{"compound": "V3Fe2Co3 intermetallic", "space_group": "Pm, no. 6", "method": "DFT (PBEsol)", "remark": "doubtful", "calculated band gap Eg [eV]": 0.00}
{"compound": "bismuth oxide (Bi2O3)", "space_group": "P31c, no. 159", "system": "under biaxial strain of -3.6% in the (0001) plane", "method": "hybrid DFT (HSE06)", "calculated band gap Eg [eV]": 2.26, "experiment": "Bi2O3 (phase not stated): band gap = 2.8 eV (n-type electrode)"}
{"compound": "AgInTeS", "space_group": "I212121", "method": "HSE06@PBE", "calculated band gap Eg [eV]": 1.05}
{"compound": "strontium copper oxide (SrCu2O2)", "space_group": "I4_1/amd, no. 141", "system": "under biaxial strain of +2% in the (100) plane", "method": "HLE16", "calculated band gap Eg [eV]": 2.27, "experiment": "SrCu2O2 (I41/amd): band gap = 3.2 eV (p-type)"}
{"compound": "post-aragonite CaCO3", "method": "DFT (r2SCAN)", "calculated band gap Eg [eV]": 4.96}
{"compound": "VSi4", "space_group": "Im-3m", "method": "hybrid DFT (HSE06)", "calculated band gap Eg [eV]": 0.00}
{"compound": "barium magnesium phosphide (BaMg2P2)", "space_group": "I4/mmm, no. 139", "method": "hybrid DFT (HSE06)", "calculated band gap Eg [eV]": 1.30}
{"compound": "calcium molybdenum fluoride (CaMoF6)", "space_group": "Fm-3m, no. 225", "method": "DFT-LDA", "calculated band gap Eg [eV]": 0.00}